Calculated properties

Calculations on trigonal Y<sub>2</sub>CI<sub>2</sub> (space group P-3m1) with r²SCAN+D3(BJ) yield a polycrystalline shear modulus in the Voigt-Reuss-Hill approximation of 21.76 GPa, a Young's modulus E in the Hill approximation of 54.62 GPa, a C11 of 120.8 GPa, a C12 of 33.21 GPa and a C13 of 8.43 GPa.

With SevenNet-l3i5 (machine-learned potential), we obtain for rhombohedral CuAlF<sub>6</sub> (space group R-3) a polycrystalline shear modulus in the Voigt-Reuss-Hill approximation of 41.93 GPa, a Young's modulus E in the Hill approximation of 92.31 GPa, a C11 of 78.58 GPa, a C12 of -10.16 GPa, a C13 of 31.38 GPa and a C33 of 124.1 GPa.

Calculations on tetragonal AuPdTa<sub>6</sub> (space group P4/mmm) with EAM (force field) yield a polycrystalline shear modulus in the Voigt-Reuss-Hill approximation of 55.26 GPa, a Young's modulus E in the Hill approximation of 150.5 GPa, a C11 of 228.9 GPa, a C12 of 155.8 GPa, a C13 of 159.4 GPa and a C33 of 220.2 GPa.

Calculations on tetragonal Zn<sub>5</sub>Se<sub>4</sub>Te (space group I4/mmm) with MACE-MPA-0 (machine-learned potential) yield a polycrystalline shear modulus in the Voigt-Reuss-Hill approximation of 33.06 GPa, a Young's modulus E in the Hill approximation of 84.48 GPa, a C11 of 108.1 GPa, a C12 of 41.06 GPa, a C13 of 41.71 GPa and a C33 of 105.0 GPa.

With DFT-r2SCAN, we obtain for hexagonal CsGeSb (space group P6<sub>3</sub>mc) (lattice parameters set to CsSnSb values) a polycrystalline shear modulus in the Voigt-Reuss-Hill approximation of 11.47 GPa, a Young's modulus E in the Hill approximation of 27.05 GPa, a C11 of 29.00 GPa, a C12 of 6.04 GPa, a C13 of 6.23 GPa and a C33 of 31.51 GPa.

With SevenNet-0 (machine-learned potential), we obtain for monoclinic GaAgMg<sub>2</sub>SeS<sub>3</sub> (space group Cm) a polycrystalline shear modulus in the Voigt-Reuss-Hill approximation of 17.18 GPa, a Young's modulus E in the Hill approximation of 46.35 GPa, a ν<sub>H</sub> of 0.349, a longitudinal acoustic velocity (polycrystalline average) of 4.577 km/s, a polycrystalline transverse sound velocity of 2.205 km/s and a Debye temperature from elastic constants of 257.4 K.

Calculations on orthorhombic AlPt<sub>5</sub> (space group Cmmm) with DFT-PBEsol yield a polycrystalline shear modulus in the Voigt-Reuss-Hill approximation of 86.51 GPa, a Young's modulus E in the Hill approximation of 233.9 GPa, a ν<sub>H</sub> of 0.352, a longitudinal acoustic velocity (polycrystalline average) of 4.482 km/s, a polycrystalline transverse sound velocity of 2.143 km/s and a Debye temperature from elastic constants of 292.7 K.

Calculations on monoclinic V<sub>4</sub>ZrHf (space group Cm) with PET-OMAD-S (machine-learned potential) yield a polycrystalline shear modulus in the Voigt-Reuss-Hill approximation of 5.98 GPa, a Young's modulus E in the Hill approximation of 17.68 GPa, a ν<sub>H</sub> of 0.478, a longitudinal acoustic velocity (polycrystalline average) of 4.108 km/s, a polycrystalline transverse sound velocity of 0.849 km/s and a Debye temperature from elastic constants of 115.2 K. Experimentally, Hf0.5Zr0.5V2 (alloy, Laves phase, Fd-3m) has a Debye temperature of 197 K (calorimetric).

With PET-MAD-S 1.6 (machine-learned potential), we obtain for ScRh5Sb (space group P4/mmm) a polycrystalline shear modulus in the Voigt-Reuss-Hill approximation of 58.31 GPa, a Young's modulus E in the Hill approximation of 156.9 GPa, a C11 of 230.0 GPa, a C12 of 127.3 GPa, a C13 of 153.7 GPa and a C33 of 195.5 GPa.

With MACE-MPA-0 (machine-learned potential), we obtain for tetragonal RuTa<sub>5</sub>Ge<sub>2</sub> (space group P-4m2) a polycrystalline shear modulus in the Voigt-Reuss-Hill approximation of 83.79 GPa, a Young's modulus E in the Hill approximation of 225.5 GPa, a C11 of 376.7 GPa, a C12 of 164.3 GPa, a C13 of 170.8 GPa and a C33 of 433.1 GPa.

Calculations on Y2Pt5Si2 (space group P4/mmm) with PET-OMat-S (machine-learned potential) yield a polycrystalline shear modulus in the Voigt-Reuss-Hill approximation of 52.57 GPa, a Young's modulus E in the Hill approximation of 141.7 GPa, a C11 of 203.5 GPa, a C12 of 102.3 GPa, a C13 of 141.4 GPa and a C33 of 240.2 GPa.

Calculations on monoclinic Zn<sub>2</sub>HgCdS<sub>4</sub> (space group Pm) with Stillinger-Weber (force field) yield a polycrystalline shear modulus in the Voigt-Reuss-Hill approximation of 27.58 GPa, a Young's modulus E in the Hill approximation of 73.40 GPa, a ν<sub>H</sub> of 0.331, a longitudinal acoustic velocity (polycrystalline average) of 4.521 km/s, a polycrystalline transverse sound velocity of 2.275 km/s and a Debye temperature from elastic constants of 269.9 K.

Calculations on simple cubic elemental phosphorus with DFT (LDA) (remark: doubtful) yield a polycrystalline shear modulus in the Voigt-Reuss-Hill approximation of 69.90 GPa, a Young's modulus E in the Hill approximation of 176.6 GPa and a ν<sub>H</sub> of 0.263. In experiments on P (plastic crystal phase), the shear modulus is 1.8 GPa. In experiments on P (white, I-43m), the Young's modulus is 4.61 GPa and the Poisson's ratio is 0.335.

Calculations on monoclinic MgLuF<sub>5</sub> (space group C2/c) with PET-OMat-S (machine-learned potential) yield a polycrystalline shear modulus in the Voigt-Reuss-Hill approximation of 40.64 GPa, a Young's modulus E in the Hill approximation of 105.6 GPa, a ν<sub>H</sub> of 0.299, a longitudinal acoustic velocity (polycrystalline average) of 5.309 km/s, a polycrystalline transverse sound velocity of 2.843 km/s and a Debye temperature from elastic constants of 393.3 K.

With SevenNet-l3i5 (machine-learned potential), we obtain for tetragonal AgBaTeF (space group P4/nmm) a polycrystalline shear modulus in the Voigt-Reuss-Hill approximation of 13.67 GPa, a Young's modulus E in the Hill approximation of 36.61 GPa, a C11 of 69.33 GPa, a C12 of 22.93 GPa, a C13 of 29.77 GPa and a C33 of 43.43 GPa.

With MACE-MPA-0 (machine-learned potential), we obtain for orthorhombic Al<sub>3</sub>Cu<sub>2</sub>PtCo<sub>2</sub> (space group Pmm2) a polycrystalline shear modulus in the Voigt-Reuss-Hill approximation of 52.96 GPa, a Young's modulus E in the Hill approximation of 143.8 GPa, a ν<sub>H</sub> of 0.358, a longitudinal acoustic velocity (polycrystalline average) of 5.291 km/s, a polycrystalline transverse sound velocity of 2.488 km/s and a Debye temperature from elastic constants of 357.9 K.